Calculated properties

* LiH3As2O7 [C2/m]: DFT-r2SCAN √⟨u²⟩ per Cartesian component for Li at 0 K 0.087 Å, √⟨u²⟩ per Cartesian component for H at 0 K 0.133 Å, √⟨u²⟩ per Cartesian component for As at 0 K 0.037 Å, √⟨u²⟩ per Cartesian component for O at 0 K 0.061 Å
* BaZn(BO3)F [P-6]: DFT-r2SCAN rms displacement of Ba along c at 298 K 0.085 Å, rms thermal displacement of Ba atoms normal to the c axis at 298 K 0.100 Å, rms displacement of Zn along c at 298 K 0.095 Å, rms thermal displacement of Zn atoms normal to the c axis at 298 K 0.085 Å, rms displacement of B along c at 298 K 0.098 Å, rms thermal displacement of B atoms normal to the c axis at 298 K 0.078 Å
* Hg4Te2SeS [I-42m], holes: HSE06+SOC highest power factor normalised by the relaxation time at 300 K 4.0 ×10¹⁰ W/(m K² s), highest power factor normalised by the relaxation time at 600 K 15 ×10¹⁰ W/(m K² s), highest power factor normalised by the relaxation time at 900 K 32 ×10¹⁰ W/(m K² s)
* ZnIn2O4 [Pnma], at 600 K: DFT-r2SCAN median group velocity v<sub>g</sub> of the heat carriers in the most thermally resistive direction 1.7 km/s, median heat-carrier lifetime in the least thermally conductive direction 6.1 ps
* BaCuSb [P63/mmc]: r2SCAN+SOC (remark: The undoped crystal's own electrons and holes change the coefficient by 10 μV/K or more up to 10²⁰ per cm³ at 300 K, up to 10²⁰ at 600 K and up to 10²⁰ at 900 K, and the second set's often at heavier doping and lower temperature too. Those values, of which some even have their sign reversed, hang on the overlap, and on giving electrons and holes the same relaxation time. r2SCAN can close a real gap. HSE06 gives these bands no gap) a-axis electrical conductivity per relaxation time σ/τ of the undoped material at 300 K 14 ×10¹⁸ per Ω m s, a-axis electrical conductivity per relaxation time σ/τ of the undoped material at 600 K 18 ×10¹⁸ per Ω m s, a-axis electrical conductivity per relaxation time σ/τ of the undoped material at 900 K 24 ×10¹⁸ per Ω m s, conductivity-to-relaxation-time ratio (undoped, c direction, 300 K) 4.6 ×10¹⁸ per Ω m s, conductivity-to-relaxation-time ratio (undoped, c direction, 600 K) 5.5 ×10¹⁸ per Ω m s, conductivity-to-relaxation-time ratio (undoped, c direction, 900 K) 6.6 ×10¹⁸ per Ω m s
* tetragonal AgAlGeTe<sub>4</sub> [I-4]: r2SCAN+rVV10 rms displacement of Ag along c at 298 K 0.151 Å, rms thermal displacement of Ag atoms normal to the c axis at 298 K 0.150 Å, rms displacement of Al along c at 298 K 0.116 Å, rms thermal displacement of Al atoms normal to the c axis at 298 K 0.128 Å, rms displacement of Ge along c at 298 K 0.110 Å, rms thermal displacement of Ge atoms normal to the c axis at 298 K 0.113 Å
* triclinic C<sub>6</sub>H<sub>6</sub>ClO<sub>2</sub>PSn [P-1]: r2SCAN+rVV10 phonon cutoff frequency 3176 cm^-1
* trigonal W<sub>2</sub>MoSe<sub>2</sub>S<sub>4</sub> [P3m1]: r2SCAN+rVV10 (remark: has imaginary modes) most negative phonon frequency -10 cm^-1, phonon cutoff frequency 435 cm^-1